{"formula": "Al₄BN₄Sb", "sg": "No. 160", "xc": "rSCAN", "remark": "doubtful: it includes the strain energy of another functional's geometry", "formation energy [eV/atom]": -0.94}